Calculated properties

Task: estimate the hybrid DFT (HSE06) result for Ba2V3(PF6)F18 (space group R3) (no spin).
Answer: calculated smallest valence-to-conduction band separation at the same k-point 5.05 eV and density 1.78 g cm⁻³

Q: What does hybrid DFT (HSE06) give for tetragonal CuCaO₂ (space group P4/mmm)?
A: The calculated smallest valence-to-conduction band separation at the same k-point is 3.08 eV.